## O3-sodium ferrite
r²SCAN+U shifted to the HSE06 gap results
absorption threshold for vertical transitions at α = 1 μm⁻¹: 3.82 eV
computed offset of the absorption onset above the band gap: 0.93 eV
absorption threshold for vertical transitions at α = 10 μm⁻¹: 3.90 eV
α at 589 nm (direct transitions only): 0.00 per μm
ideal solar cell efficiency for a 0.5 μm thick absorber with direct absorption only: 0.3 %

## tetragonal Zr3MnRu2 (P4/mmm)
DFT (r2SCAN) results
unsigned quadrupole coupling constant (QCC) of Ru: 6.28 MHz
highest nuclear quadrupole resonance frequency of ruthenium: 1.88 MHz

## orthorhombic zinc metatitanate (Cmc21)
DFT (r2SCAN) results
n-type DOS effective mass: 7.2 m_0
300 K effective density of conduction-band states NC: 4.9e+20 cm^-3
CB1–CB2 separation: 0.00 eV
hole mass: 1.9 m_0
hole density-of-states effective mass: 2.7 m_0
effective density of states for holes at T = 300 K: 1.1e+20 cm^-3

## Fe3Sb2O4Br4 (Cmce)
r²SCAN+U+rVV10 results
rate of change of the band gap with pressure: -4.7 meV/GPa
computed dE_g/d ln V: 0.11 eV
computed derivative of the smallest direct gap with respect to ln V: 0.08 eV
volume scaling exponent of the magnetic moment: 0.02
B: 23.3 GPa

## triclinic CAs2O5 (P1)
r²SCAN+rVV10 results
conduction-band effective mass: 2.60 m_0

## orthorhombic potassium triniobate (Pmmn)
DFT (r2SCAN) results
enthalpy of formation: -2.85 eV atom⁻¹

## monoclinic CaP4 (P21/c)
DFT (r2SCAN) results
elastic stiffness constant C11: 81.7 GPa
elastic stiffness constant C12: 38.4 GPa
elastic stiffness constant C13: 40.4 GPa
elastic stiffness constant C22: 70.7 GPa
elastic stiffness constant C23: 39.3 GPa
elastic stiffness constant C33: 97.2 GPa

## cubic Cs2TlScF6 (Fm-3m)
DFT (r2SCAN) results
E_above_hull: 0.0 meV/atom
cohesive energy per atom: 4.62 eV atom⁻¹
D_calc: 5.08 g/cm3
formation energy with SOC: -3.323 eV atom⁻¹

## monoclinic RbCoFeCl6 (C2)
hybrid DFT (HSE06) results
magnitude of the largest Fe magnetic moment within atomic spheres: 4.12 Bohr magnetons
magnitude of the largest Co magnetic moment within atomic spheres: 2.69 Bohr magnetons
magnitude of the largest Cl magnetic moment within atomic spheres: 0.14 Bohr magnetons

## orthorhombic RhIrGe2 (Pmn21)
DFT (r2SCAN) results
450 nm reflectance: 48 %
550 nm reflectance: 46 %
633 nm reflectance: 47 %
650 nm reflectance: 46 %

## orthorhombic BaCaO2 (Pnma)
DFT (r2SCAN) results
elastic stiffness constant C11: 169 GPa
elastic stiffness constant C12: 52.3 GPa
elastic stiffness constant C13: 41.3 GPa
elastic stiffness constant C22: 129 GPa
elastic stiffness constant C23: 55.0 GPa
elastic stiffness constant C33: 158 GPa

## Ni2GeSe3 (Imm2)
DFT (r2SCAN) results
Ni 3d projected DOS at the Fermi level (states/eV per Ni atom): 1.05
Ge 4s projected DOS at the Fermi level (states/eV per Ge atom): 0.047
Ge 4p projected DOS at the Fermi level (states/eV per Ge atom): 0.15
Se 4p projected DOS at the Fermi level (states/eV per Se atom): 0.33

## monoclinic beryllium diphosphide (C2/c)
DFT (r2SCAN) results
elastic stiffness constant C11: 176 GPa
elastic stiffness constant C12: 52.4 GPa
elastic stiffness constant C13: 55.3 GPa
elastic stiffness constant C22: 176 GPa
elastic stiffness constant C23: 55.2 GPa
elastic stiffness constant C33: 174 GPa

## triclinic C20H20F4N8O10 (P-1)
r²SCAN+rVV10 results
conduction-band effective mass: 5.10 m_0

## orthorhombic Ba2RhPdIn4 (Amm2)
DFT (r2SCAN) results
remark: metallic, and in good metals electrons carry most of the heat
B/G ratio: 1.95
compressional wave velocity: 3.20 km/s
transverse elastic wave velocity vt: 1.77 km/s
average elastic wave velocity vm: 1.97 km/s
Debye temperature (ΘD): 196 K
glass limit of κ_lat: 0.42 W/m-K

## orthorhombic YNiIn (Pnma)
DFT (r2SCAN) results
mean Y Bader volume: 16.3 Å^3
mean Ni Bader volume: 20.4 Å^3
mean In Bader volume: 23.6 Å^3

## CrAuSn4 (P4/mcc)
DFT (r2SCAN) results
magnetization M: 0.00 μ_B/atom

## orthorhombic Ta6MoMn5 (Cmmm)
DFT (r2SCAN) results
⟨q_Bader⟩(Ta): 0.71 e
⟨q_Bader⟩(Mo): -0.76 e
⟨q_Bader⟩(Mn): -0.70 e

## Li2TiN2 (P-3m1)
DFT (r2SCAN) results
conduction-band effective mass: 0.88 m_0

## hexagonal UCoGe (P63/mmc)
DFT (r2SCAN) results
450 nm reflectance: 50 %
550 nm reflectance: 54 %
633 nm reflectance: 55 %
650 nm reflectance: 55 %

## rhombohedral AgCoS2 (R-3m)
DFT (r2SCAN) results
⟨q_Bader⟩(Ag): 0.30 e
⟨q_Bader⟩(Co): 0.82 e
⟨q_Bader⟩(S): -0.56 e

## tetragonal YAu4Zn2 (I4/mmm)
DFT (r2SCAN) results
enthalpy of formation: -0.55 eV atom⁻¹

## tetragonal La2MgIn9 (P4/mmm)
DFT (r2SCAN) results
density of states at the Fermi energy: 0.48 per eV per atom

## orthorhombic Mo3B (Cmcm)
DFT (r2SCAN) results
resistivity–mean free path product along the worst axis: 14.3 ×10⁻¹⁶ Ω m²